Calculated properties

Calculations on monoclinic Al5InAs6 [#8] with PBE (remark: doubtful: it includes the strain energy of another functional's geometry) yield a formation energy of -0.4 eV/atom.